Calculated properties

Formula & Symmetry & Theory & Result \\
\hline
La2NiO4 & P42/ncm & r²SCAN+U & relative change in cell parameter a (%) for a relative volume change of 1% 0.41; percent change in lattice parameter c per 1% change in volume 0.19 \\
AlVO$_4$ & P$\bar{1}$, no. 2 & DFT (r2SCAN) & relative change in cell parameter a (%) for a relative volume change of 1% 0.31; Δb/b (%) per 1% ΔV/V 0.29; percent change in lattice parameter c per 1% change in volume 0.45 \\
ScFe$_6$Ga$_6$ & Immm, no. 71 & DFT (r2SCAN) & relative change in cell parameter a (%) for a relative volume change of 1% 0.33; Δb/b (%) per 1% ΔV/V 0.35; percent change in lattice parameter c per 1% change in volume 0.32 \\
kravtsovite (PdAg$_2$S) & - & DFT (r2SCAN) & relative change in cell parameter a (%) for a relative volume change of 1% 0.18; Δb/b (%) per 1% ΔV/V 0.01; percent change in lattice parameter c per 1% change in volume 0.81 \\
Ba$_3$TiSn$_2$O$_9$ & P$\bar{3}$m1, no. 164 & DFT (r2SCAN) & relative change in cell parameter a (%) for a relative volume change of 1% 0.33; percent change in lattice parameter c per 1% change in volume 0.33 \\
Rb$_2$V$_3$O$_8$ & P4bm, no. 100 & r²SCAN+U & relative change in cell parameter a (%) for a relative volume change of 1% 0.08; percent change in lattice parameter c per 1% change in volume 0.85 \\
Y$_3$C & Immm, no. 71 & r²SCAN+rVV10 & relative change in cell parameter a (%) for a relative volume change of 1% 0.31; Δb/b (%) per 1% ΔV/V 0.25; percent change in lattice parameter c per 1% change in volume 0.44 \\
SrWO$_4$ & P4/nbm, no. 125 & DFT (r2SCAN) & relative change in cell parameter a (%) for a relative volume change of 1% 0.46; percent change in lattice parameter c per 1% change in volume 0.07 \\
AgAlS2 & P3m1 & DFT (r2SCAN) & relative change in cell parameter a (%) for a relative volume change of 1% 0.38; percent change in lattice parameter c per 1% change in volume 0.24 \\
GdV$_6$Sn$_6$ & P6/mmm, no. 191 & DFT (r2SCAN) & relative change in cell parameter a (%) for a relative volume change of 1% 0.38; percent change in lattice parameter c per 1% change in volume 0.24 \\
Ca2HfZrO6 & P21/c & DFT (r2SCAN) & relative change in cell parameter a (%) for a relative volume change of 1% 0.36; Δb/b (%) per 1% ΔV/V 0.28; percent change in lattice parameter c per 1% change in volume 0.36 \\
Sr5P3F & P63/mcm & r²SCAN+rVV10 & relative change in cell parameter a (%) for a relative volume change of 1% 0.21; percent change in lattice parameter c per 1% change in volume 0.57 \\
γ-SeO2 & Pmc21 & r²SCAN+rVV10 & relative change in cell parameter a (%) for a relative volume change of 1% 0.13; Δb/b (%) per 1% ΔV/V 0.17; percent change in lattice parameter c per 1% change in volume 0.70 \\
rammelsbergite (NiAs$_2$) & Pnnm, no. 58 & DFT (r2SCAN) & relative change in cell parameter a (%) for a relative volume change of 1% 0.34; Δb/b (%) per 1% ΔV/V 0.30; percent change in lattice parameter c per 1% change in volume 0.36 \\
BaRhIn$_2$ & Cmcm, no. 63 & DFT (r2SCAN) & relative change in cell parameter a (%) for a relative volume change of 1% 0.08; Δb/b (%) per 1% ΔV/V 0.78; percent change in lattice parameter c per 1% change in volume 0.14 \\
YMg$_2$Cu$_9$ & P6$_3$/mmc, no. 194 & DFT (r2SCAN) & relative change in cell parameter a (%) for a relative volume change of 1% 0.34; percent change in lattice parameter c per 1% change in volume 0.32 \\